Simulation summary

r2SCAN+D3(BJ) predicts that As3PTe6 [Pm] (remark: doubtful: the cell and its end members may not have kept one structure) has a mixing enthalpy with respect to R-3m As2Te3 and R-3m P2Te3 of -0.990 meV atom⁻¹.